[phonons alone in r²SCAN, at 300 K] CaRh₂Si₂ in I4/mmm: mean free path of electrons at 300 K in r2SCAN, with any correction for spin-orbit coupling = 15.7 nm, phonon-limited resistivity at 300 K in r2SCAN, with any correction for spin-orbit coupling = 10.84 μΩ cm